We ran ωB97M-V/SMD//B3LYP-D4 on the aqueous cleavage of the Si-O bond of Si(OH)2-O in the ring Si(OH)2O(SiH2O)4 (a cluster model of SiO2) by H3PO4 (3 extra explicit H2O, [etchant] = 1 M, associative pathway) (remark: this method missed its lab check) and found that its relative Gibbs energy of the pre-reactive complex (25 °C, separated reactants as zero) is 6.8 kJ/mol, its G_rel of the 1st intermediate (adduct, T = 25 °C, referenced to separated reactants) is 53.5 kJ/mol, its TS2 free energy referenced to the free reactants (H-transfer step, T = 25 °C) is 64.5 kJ/mol, its free energy of intermediate 2 (an adduct) with respect to the isolated reactants at 25 °C is 57.0 kJ/mol, its free energy of the third transition state (Si-O bond breaking) with respect to the isolated reactants at 25 °C is 60.1 kJ/mol and its G_rel of the product complex (25 °C, reference: infinitely separated reactants) is 20.5 kJ/mol. We ran PBE0-D3(BJ)/SMD//B3LYP-D4 on the aqueous cleavage of the Si-Ge bond of Si(OSiH3)(GeH3)2-GeH3 (a cluster model of SiGe under its native oxide) by F⁻ (3 extra explicit H2O, [etchant] = 1 M, associative pathway) (remark: this method missed its lab check) and found that its relative Gibbs energy of the pre-reactive complex (25 °C, separated reactants as zero) is 35.6 kJ/mol, its relative Gibbs energy of TS1 (Si-F formation, 25 °C, separated reactants taken as zero) is 73.9 kJ/mol, its G_rel of the 1st intermediate (adduct, T = 25 °C, referenced to separated reactants) is 45.4 kJ/mol, its G(INT2) − G(separated reactants) at 25 °C (bond broken, new group on the center) is 55.7 kJ/mol, its G(TS3) − ΣG(isolated reactants) for Si–O bond making with H transfer at 25 °C is 72.9 kJ/mol and its G_rel of the product complex (25 °C, reference: infinitely separated reactants) is -20.2 kJ/mol. We ran ωB97M-V/C-PCM//B3LYP-D4 on the Si–O bond-breaking step in the wet etching of SiO2 (modeled by the Si(OSiH3)2F-OSiH3 cluster) by aqueous HF with acetic acid (associative reaction path, 1 M etchant as a preformed complex, 3 added explicit waters) (remark: this method missed its lab check) and found that its relative Gibbs energy of the pre-reactive complex (25 °C, separated reactants as zero) is 43.8 kJ/mol, its relative Gibbs energy of TS1 (Si-F formation, 25 °C, separated reactants taken as zero) is 58.2 kJ/mol, its G_rel of the 1st intermediate (adduct, T = 25 °C, referenced to separated reactants) is 49.9 kJ/mol, its free energy of intermediate 2 (an adduct) with respect to the isolated reactants at 25 °C is 52.7 kJ/mol and its G_rel of the product complex (25 °C, reference: infinitely separated reactants) is 37.8 kJ/mol. When SiH2(GeH3)–GeH3 + H2O (aqueous Si–Ge cleavage assisted by NH3, SiGe cluster model) (with 3 extra water molecules treated explicitly, 1 mol L⁻¹ etchant, direct pathway involving no adduct) is calculated with ωB97M-V/C-PCM//B3LYP-D4 (remark: this method missed its lab check), the relative Gibbs energy of the pre-reactive complex (25 °C, separated reactants as zero) is 42.3 kJ/mol, the free energy of TS1 with respect to the isolated reactants at 25 °C (Si–O bond forming, Si–Ge bond breaking, hydrogen transfer) is 78.3 kJ/mol, the Gibbs free energy change from the separated reactants to the bond-cleaved intermediate bearing a new group on the central atom at 25 °C is 51.0 kJ/mol, the TS2 free energy referenced to the free reactants (H-transfer step, T = 25 °C) is 60.8 kJ/mol and the G_rel of the product complex (25 °C, reference: infinitely separated reactants) is -20.4 kJ/mol. We ran ωB97M-V/SMD//B3LYP-D4 on Si–O bond cleavage in Si(OH)2F-OSiH3 (a cluster model of SiO2) by OH⁻ in aqueous solution (1 further explicit water, etchant at 1 mol/L, associative path) (remark: this method missed its lab check; with so few waters the separated reactants lie too high, so the etchant seems too reactive) and found that its relative Gibbs energy of the pre-reactive complex (25 °C, separated reactants as zero) is -43.1 kJ/mol, its ΔG at 25 °C from the separated reactants to the first transition state (Si–O bond formation with hydrogen transfer) is 5.2 kJ/mol, its free energy of the adduct intermediate relative to the isolated reactants at 25 °C is -56.1 kJ/mol, its relative free energy of TS2 at 25 °C (Si-O cleavage, separated reactants taken as zero) is -18.0 kJ/mol and its G_rel of the product complex (25 °C, reference: infinitely separated reactants) is -38.8 kJ/mol. We ran ωB97M-V/SMD//B3LYP-D4 on Ge–H bond scission by HF2⁻(aq) in the GeH2(GeH3)-H cluster model of germanium (with 3 extra water molecules treated explicitly, 1 mol L⁻¹ etchant, direct pathway involving no adduct) (remark: this method missed its lab check) and found that its relative Gibbs energy of the pre-reactive complex (25 °C, separated reactants as zero) is 29.7 kJ/mol, its activation free energy ΔG‡ for Ge–H scission with Ge–F bond formation and H transfer at 25 °C (referenced to infinitely separated reactants) is 132.4 kJ/mol and its G_rel of the product complex (25 °C, reference: infinitely separated reactants) is 17.7 kJ/mol. We ran PBE0-D3(BJ)/SMD//B3LYP-D4 on the aqueous cleavage of the In-As bond of InCl2(H2O)-AsH2 (a cluster model of InAs) by HBr (3 further explicit waters, etchant at 1 mol/L, its parts already together, a path on which the metal first binds the new group) (remark: this method missed its lab check; includes the metal's uptake of water; the metal may hold too few waters) and found that its relative Gibbs energy of the pre-reactive complex (25 °C, separated reactants as zero) is 11.6 kJ/mol, its relative Gibbs energy of TS1 (In-Br formation, 25 °C, separated reactants taken as zero) is 25.9 kJ/mol, its Gibbs free energy at 25 °C of intermediate Int1 (after the metal binds a new ligand other than water, before bond cleavage) referenced to the infinitely separated reactants is -21.2 kJ/mol, its TS2 free energy referenced to the free reactants (H-transfer step, T = 25 °C) is 25.0 kJ/mol, its ΔG(IM2) relative to isolated reactants (bond unbroken, new metal-bound group other than H₂O, T = 25 °C) is 5.4 kJ/mol and its free energy of the third transition state (In-As bond breaking) with respect to the isolated reactants at 25 °C is 17.1 kJ/mol. When aqueous-phase Si–N bond cleavage by H2O in the silicon nitride model cluster SiF3-NH2 (microsolvated by 3 additional waters, in pure water, associative channel) is calculated with ωB97M-V/C-PCM//B3LYP-D4 (remark: this method missed its lab check), the relative Gibbs energy of the pre-reactive complex (25 °C, separated reactants as zero) is 25.2 kJ/mol, the G_rel of the 1st intermediate (adduct, T = 25 °C, referenced to separated reactants) is 13.5 kJ/mol, the free energy of intermediate 2 (an adduct) with respect to the isolated reactants at 25 °C is 26.1 kJ/mol, the G(INT3, adduct) − G(separated reactants) at 25 °C is -44.7 kJ/mol, the ΔG(TS4) vs. separated reactants (Si–N cleavage, 25 °C) is -10.0 kJ/mol and the G_rel of the product complex (25 °C, reference: infinitely separated reactants) is -80.8 kJ/mol. When neutral Si–O bond hydrolysis in Si(OH)3–OSiH3 (SiO2 cluster model) in water (no further explicit waters, etchant at 1 mol/L, associative path) is calculated with r2SCAN-D4/SMD//B3LYP-D4 (remark: this method missed its lab check), the relative Gibbs energy of the pre-reactive complex (25 °C, separated reactants as zero) is 5.9 kJ/mol, the relative Gibbs energy of TS1 (Si-O formation, 25 °C, separated reactants taken as zero) is 100.1 kJ/mol, the free energy of the adduct intermediate relative to the isolated reactants at 25 °C is 95.2 kJ/mol, the ΔG_TS2 (Si-O breaking + H transfer, T = 25 °C, relative to the free reactants) is 133.9 kJ/mol and the G_rel of the product complex (25 °C, reference: infinitely separated reactants) is 26.7 kJ/mol. We ran ωB97M-V/C-PCM//B3LYP-D4 on Si-O bond breaking by acid hydrolysis (H3O⁺, aqueous) in the Si(CH3)2(OH)-OSi(OH)3 cluster model of a low-dielectric-constant organosilicate (3 extra explicit H2O, [etchant] = 1 M, associative pathway) (remark: this method missed its lab check; probably too high, as the hydronium must stay beside the bond) and found that its relative Gibbs energy of the pre-reactive complex (25 °C, separated reactants as zero) is 19.4 kJ/mol, its free energy of the adduct intermediate relative to the isolated reactants at 25 °C is 84.4 kJ/mol, its relative free energy of TS2 at 25 °C (Si-O cleavage, separated reactants taken as zero) is 93.4 kJ/mol and its G_rel of the product complex (25 °C, reference: infinitely separated reactants) is 58.2 kJ/mol. We ran ωB97M-V/C-PCM//B3LYP-D4 on the aqueous cleavage of the Ti-N bond of Ti(OH)3-NHTi(OH)3 (a cluster model of the oxidised surface of a nitride of Ti) by HO2⁻ (keeping its O-O bond) (extra explicit waters: 3, etchant: 1 M, path: new group binds to the metal first) (remark: this method missed its lab check; includes the metal's uptake of water; the metal may hold too few waters; forms with a further bridge, which can be much lower, were left out) and found that its relative Gibbs energy of the pre-reactive complex (25 °C, separated reactants as zero) is -75.2 kJ/mol, its relative Gibbs energy of TS1 (Ti-O formation, 25 °C, separated reactants taken as zero) is -42.5 kJ/mol, its Gibbs free energy at 25 °C of intermediate Int1 (after the metal binds a new ligand other than water, before bond cleavage) referenced to the infinitely separated reactants is -65.8 kJ/mol, its Gibbs free energy of TS2 (2 H transfers) relative to the separated reactants at 25 °C is -46.7 kJ/mol, its ΔG(IM2) relative to isolated reactants (bond unbroken, new metal-bound group other than H₂O, T = 25 °C) is -74.2 kJ/mol and its free energy of the third transition state (Ti-N bond breaking) with respect to the isolated reactants at 25 °C is -84.6 kJ/mol. We ran DLPNO-CCSD(T)/CBS//B3LYP-D4 plus ωB97M-V/SMD solvation on acid attack by aqueous H3O⁺ on the silicon nitride model cluster SiF3-NHSiH3 with hydrolysis of its Si–N bond (3 extra explicit H2O, [etchant] = 1 M, associative pathway) (remark: this method missed its lab check; probably too high, as the hydronium must stay beside the bond) and found that its relative Gibbs energy of the pre-reactive complex (25 °C, separated reactants as zero) is 38.5 kJ/mol, its relative Gibbs energy of TS1 (Si-O formation, 25 °C, separated reactants taken as zero) is 60.1 kJ/mol, its G_rel of the 1st intermediate (adduct, T = 25 °C, referenced to separated reactants) is 53.5 kJ/mol, its Gibbs free energy of TS2 (2 H transfers) relative to the separated reactants at 25 °C is 62.2 kJ/mol and its G_rel of the product complex (25 °C, reference: infinitely separated reactants) is -14.5 kJ/mol.